DFT results

MoW14Nb (Cmmm, no. 65)
functional: r2SCAN meta-GGA
density of states at the Fermi level with spin-orbit coupling: 0.34 per eV per atom

Ag3Pt2 (R-3m, no. 166)
functional: r2SCAN meta-GGA
density of states at the Fermi level with spin-orbit coupling: 0.38 per eV per atom

Ca3SbO6 (C2/m, no. 12)
functional: r2SCAN meta-GGA
density of states at the Fermi level with spin-orbit coupling: 0.16 per eV per atom

Au5As3 (Amm2, no. 38)
functional: r2SCAN meta-GGA
density of states at the Fermi level with spin-orbit coupling: 0.29 per eV per atom

Au6Pd3Mn2 (C2/m, no. 12)
functional: r2SCAN meta-GGA
density of states at the Fermi level with spin-orbit coupling: 0.33 per eV per atom

PtFeNa4O6 (C2, no. 5)
functional: r2SCAN+U
density of states at the Fermi level with spin-orbit coupling: 0.44 per eV per atom

SnPdRhLaSb (P4/nmm, no. 129)
functional: r2SCAN meta-GGA
density of states at the Fermi level with spin-orbit coupling: 0.45 per eV per atom

AlIrBa (Pnma, no. 62)
functional: r2SCAN meta-GGA
density of states at the Fermi level with spin-orbit coupling: 0.50 per eV per atom

AgIrBa2N (P4/mmm, no. 123)
functional: r2SCAN+rVV10
density of states at the Fermi level with spin-orbit coupling: 0.37 per eV per atom

Au8Ag2Cu (C2/m, no. 12)
functional: r2SCAN meta-GGA
density of states at the Fermi level with spin-orbit coupling: 0.28 per eV per atom

Ca6SbO8 (Fm-3m, no. 225)
functional: r2SCAN meta-GGA
density of states at the Fermi level with spin-orbit coupling: 0.16 per eV per atom

InAu4Ag4 (I4/mmm, no. 139)
functional: r2SCAN meta-GGA
density of states at the Fermi level with spin-orbit coupling: 0.27 per eV per atom

NaMn2Te4 (R-3m)
functional: r2SCAN+rVV10
density of states at the Fermi level with spin-orbit coupling: 0.25 per eV per atom

Cs5PtSb2 (R-3m)
functional: r2SCAN+rVV10
density of states at the Fermi level with spin-orbit coupling: 0.27 per eV per atom

Sc3IrZn8 (R3m)
functional: r2SCAN meta-GGA
density of states at the Fermi level with spin-orbit coupling: 0.37 per eV per atom
atomization energy per atom with SOC: 2.92 eV per atom

La8Bi3As3 (C2)
functional: r2SCAN+rVV10
density of states at the Fermi level with spin-orbit coupling: 0.80 per eV per atom

Sn2AgCa8 (C2/m, no. 12)
functional: r2SCAN meta-GGA
density of states at the Fermi level with spin-orbit coupling: 0.49 per eV per atom

PtRh2Mg6 (P42/mnm, no. 136)
functional: r2SCAN meta-GGA
density of states at the Fermi level with spin-orbit coupling: 0.46 per eV per atom
atomization energy per atom with SOC: 3.34 eV per atom

Pd3Sb2Se2 (C2/m, no. 12)
functional: r2SCAN meta-GGA
density of states at the Fermi level with spin-orbit coupling: 0.29 per eV per atom

HgNa5S3 (C2/c, no. 15)
functional: r2SCAN meta-GGA
density of states at the Fermi level with spin-orbit coupling: 0.05 per eV per atom

Sn8Au2Pd3 (Cmmm, no. 65)
functional: r2SCAN meta-GGA
density of states at the Fermi level with spin-orbit coupling: 0.45 per eV per atom

La3PtSb (Pnma)
functional: r2SCAN+rVV10
density of states at the Fermi level with spin-orbit coupling: 0.69 per eV per atom

K3CeU3S8 (R-3m)
functional: r2SCAN+rVV10
density of states at the Fermi level with spin-orbit coupling: 0.33 per eV per atom

PuRh2 (Fd-3m)
functional: r2SCAN meta-GGA
density of states at the Fermi level with spin-orbit coupling: 1.44 per eV per atom

Ga2PtPdCa (I-4m2, no. 119)
functional: r2SCAN meta-GGA
density of states at the Fermi level with spin-orbit coupling: 0.46 per eV per atom

CrCuFrTe3 (P21/m, no. 11)
functional: r2SCAN+rVV10
density of states at the Fermi level with spin-orbit coupling: 0.28 per eV per atom

Al2IrCr2B2 (Cmmm, no. 65)
functional: r2SCAN meta-GGA
density of states at the Fermi level with spin-orbit coupling: 0.27 per eV per atom
atomization energy per atom with SOC: 5.29 eV per atom

Au5Zn2Al3 (P-1)
functional: r2SCAN meta-GGA
density of states at the Fermi level with spin-orbit coupling: 0.27 per eV per atom

CuIr2Y2 (C2/c, no. 15)
functional: r2SCAN meta-GGA
density of states at the Fermi level with spin-orbit coupling: 0.52 per eV per atom
atomization energy per atom with SOC: 5.64 eV per atom

Zr3Ta2Ge3 (P63/mcm)
functional: r2SCAN meta-GGA
density of states at the Fermi level with spin-orbit coupling: 0.50 per eV per atom

In2CoLaTe (P4/mmm, no. 123)
functional: r2SCAN+rVV10
density of states at the Fermi level with spin-orbit coupling: 0.19 per eV per atom

RuIr5 (P4/mmm)
functional: r2SCAN meta-GGA
density of states at the Fermi level with spin-orbit coupling: 0.88 per eV per atom
atomization energy per atom with SOC: 6.37 eV per atom